First-principles data

* Al2Ru3MnZr6O2 in Imm2: DFT (r2SCAN) E_form -1.28 eV/atom
* Ag7Mg7Fe3AlO3F27 in P3: r2SCAN+U E_form -2.73 eV/atom
* Sn4YKS10 in C2/m: r2SCAN+rVV10 E_form -0.91 eV/atom
* Sn2Tl4Na2Cs3 in Immm: DFT (r2SCAN) E_form -0.27 eV/atom